DFT results

- MgFe5O9 [P-1]: HSE magnetic moment 0.00 μ_B/atom
- K3SrCaY3Mn4O16 [P21/m]: r²SCAN E<sub>form</sub> -2.69 eV/atom
- PbZn<sub>2</sub>O<sub>4</sub> [P4<sub>1</sub>22, tetragonal]: r2SCAN+rVV10 average volume per atom 12.1 A^3/atom
- BaNi<sub>2</sub>V<sub>2</sub>O<sub>8</sub> [R-3, rhombohedral]: r2SCAN+U shear modulus 45 GPa, Young's modulus of elasticity 113 GPa
- Mg<sub>3</sub>Si<sub>2</sub>Se<sub>6</sub> [P-31c, trigonal], (0001) slab: r2SCAN+rVV10 (remark: may be polar) surface energy σ 0.97 J m⁻²
- TaN [P-6]: r²SCAN bulk modulus 342 GPa; vs experiment: TaN (phase not stated): bulk modulus 288 GPa
- Li<sub>2</sub>PbGeS<sub>4</sub> [I-42m, tetragonal]: r²SCAN density ρ 4.18 g/cm3, formation energy ΔE<sub>cp</sub> relative to the most competing phases -14 meV atom⁻¹, cohesive energy (E<sub>coh</sub>) 3.66 eV/atom; vs experiment: density 4.244 g/cm³ (tetragonal, 173 K, calculated from X-ray cell)
- Bi2Sb2F15 [P1]: HSEsol computed band gap E<sub>g</sub> 5.22 eV
- Nb<sub>5</sub>Pd<sub>4</sub>Au<sub>6</sub> [P4<sub>2</sub>/n, tetragonal]: r²SCAN density ρ 13.63 g/cm3, formation energy ΔE<sub>cp</sub> relative to the most competing phases 61 meV atom⁻¹, cohesive energy (E<sub>coh</sub>) 4.85 eV/atom, total DOS at the Fermi energy 0.35 per eV per atom
- LaSi [Cmcm, orthorhombic]: r²SCAN (remark: the magnetic order is undecided) maximum local magnetic moment 0.07 Bohr magnetons, net magnetization 0.03 T, abs((N_↑ − N_↓)/(N_↑ + N_↓)) at E<sub>F</sub> 19 %
- AgZn2AlTe4 [P-42m]: r2SCAN+rVV10 density ρ 5.52 g/cm3, formation energy ΔE<sub>cp</sub> relative to the most competing phases 23 meV atom⁻¹, cohesive energy (E<sub>coh</sub>) 2.98 eV/atom
- Zr2S [Pnma], (102) surface: r2SCAN+rVV10 surface energy σ 1.70 J m⁻²